{"compound": "zinc-blende SiGe", "space_group": "F-43m", "system": "interstitial Mn, an ordered alloy, charge 0, spin 3/2, about C3v symmetry", "method": "HSE06", "remark": "the ground state is unsure", "sum of Ge atomic spin populations [electrons]": -0.37, "sum of Mn atomic spin populations [electrons]": 3.60, "sum of Si atomic spin populations [electrons]": -0.24}
{"compound": "tetragonal GeO2", "system": "Ir atom occupying a Ge lattice site, charge 0, spin 1/2, about D2h symmetry", "method": "PBEsol on HSE06 geometries", "sum of Ge atomic spin populations [electrons]": 0.00, "sum of Ir atomic spin populations [electrons]": 0.59, "sum of O atomic spin populations [electrons]": 0.42}